First-principles data

Hf3TaMn4 intermetallic in P4/mmm, bismuth substituting for tantalum, 1 in every 4 substituted
functional: DFT (r2SCAN)
remark: doubtful: two programs disagree under PBEsol
N(E) within ~0.4 eV of EF: 0.805 states/eV per atom
M_tot per cell: 10.47 μ_B

Fe2La2O3S2(100) surface in I4/mmm, 3.9-Å-thick slab
functional: DFT-PBEsol
surface energy: 0.8 J/m²

cobalt palladium germanide CoPd2Ge8 in P-1
functional: hybrid DFT (HSE06)
computed band gap: 0.0 eV

PuPt2 intermetallic in Fd-3m
functional: DFT (r2SCAN)
N(E) within ~0.4 eV of EF: 1.581 states/eV per atom
spin polarisation near the Fermi level: 69.12 %
maximum site-projected spin moment: 5.141 μ_B

Ti3Ta2NbRu6 intermetallic in P-3m1, neutral niobium-on-ruthenium antisite (next to 1 Nb, 3 Ta and 4 Ti), 36-site supercell, all Δμ = 0 relative to the elemental phases
functional: DFT-PBEsol
formation enthalpy: -0.1 eV

Co3Cu4 intermetallic in I4mm, (100) facet, 6.2-Å-thick slab
functional: r²SCAN+rVV10
vacuum work function: 4.5 eV

In3SeF7 in P3m1, 2D slab, N = 2 layers
functional: r²SCAN+D4
remark: doubtful
ionisation energy: 7.6 eV

Sr4Mg5La intermetallic in P4/mmm
functional: PET-OMat-S (machine-learned potential)
compression modulus: 21 GPa

TiSnPt2S8 in P2/m, Nb substituting for Pt (site 1 of 2), 1 in 4
functional: SOGGA
remark: doubtful: it includes the strain energy of another functional's geometry
ΔE_sub: -1.0 eV

FeNi4Al intermetallic in C2/m, (100) facet, 15.2-Å-thick slab
functional: hybrid DFT (HSE06)
computed band gap: 0.0 eV

TiMnRuAl intermetallic in F-43m
functional: PET-OMat-S (machine-learned potential)
speed of sound (longitudinal, polycrystalline): 6.532 km/s
polycrystalline transverse sound velocity: 3.582 km/s
Debye temperature (elastic): 496.6 K

magnesium platinum antimonide Mg2Pt5Sb in Pbam, neutral magnesium-site vacancy, 32-site supercell, all Δμ = 0 relative to the elemental phases
functional: r²SCAN+SOC
remark: doubtful: it includes the strain energy of another functional's geometry
formation enthalpy: 2.0 eV

Al2Cu2PtIrZr2 in P-4m2
functional: DFT (r2SCAN)
computed band gap: 0.0 eV

CdTlAsBr6 in P312
functional: DFT (r2SCAN)
reciprocal of the direction-averaged inverse hole effective mass: 1.413 m0

magnesium yttrium nitride MgY3N in Pm-3m, neutral oxygen interstitial, supercell of 40 atoms
functional: optB88-vdW
N(E) within ~0.4 eV of EF: 0.821 states/eV per atom

CaSb2F12, neutral F vacancy (site 1 of 6) in a sheet, 30-atom cell
functional: HISS
computed largest Eg near the Fermi energy: 3.287 eV
computed E_LUMO − E_HOMO: 2.896 eV
M_tot per cell: 1 μ_B
maximum site-projected spin moment: 0.164 μ_B